Q: What does HSE06 give for Ba2CsF5 (I4/mmm)?
A: The theoretical band gap is 7.8 eV.

Q: What does PBEsol give for AlAu2Sr (R-3m)?
A: The resistivity times mean free path, ρλ (in the basal plane) is 9.348 10⁻¹⁶ Ω m², the Poisson's ratio (Hill average) is 0.318, the longitudinal speed of sound in a polycrystal is 3.301 km/s, the transverse speed of sound in a polycrystal is 1.707 km/s and the elastic Debye temperature is 199.4 K.

Q: What does r2SCAN give for scheelite-type CaO4W (-2% [001] uniaxial strain)?
A: The energy relative to the unstrained cell is 1.936 meV/atom and the uniaxial stress, positive in tension is -2.421 GPa.

Q: What does WC give for D03 Fe3Ga (P = 6 GPa)?
A: The net moment is 1.5 μB/atom.